First-principles data

the study of doping limits (r2SCAN, against HSE06's band edges) gives BaAg6F12 [R-3m, no. 166] an upper limit of the Fermi level under n-type doping, measured down from the CBM of -0.53 eV, a Fermi-level limit for hole doping, measured upward from the top of the valence band of -0.14 eV and a lower of the two doping limits, each measured into the gap from its band edge of -0.53 eV. the study of doping limits (r2SCAN+rVV10, against HSE06's band edges) gives Cd3TeS2 [Cc, no. 9] an upper limit of the Fermi level under n-type doping, measured down from the CBM of -0.628 eV and a Fermi-level limit for hole doping, measured upward from the top of the valence band of -0.05 eV. the study of doping limits (r2SCAN, against HSE06's band edges) gives Cu10Hg3Zn2Ge5S20 [C2, no. 5] an upper limit of the Fermi level under n-type doping, measured down from the CBM of 0.52 eV and a Fermi-level limit for hole doping, measured upward from the top of the valence band of 0.27 eV. the study of doping limits (r2SCAN, against HSE06's band edges) gives Ag2HgSnS4 [I-42m, no. 121] an upper limit of the Fermi level under n-type doping, measured down from the CBM of -0.12 eV and a Fermi-level limit for hole doping, measured upward from the top of the valence band of 0.33 eV.